First-principles data

TiAgCu (space group I4mm, No. 107) by AM05 -> mean atomic volume 14.7 Å^3/atom
LiPF6 (space group Fm-3m, No. 225) by PET-MAD-S 1.6 (machine-learned potential) -> mean atomic volume 12.0 Å^3/atom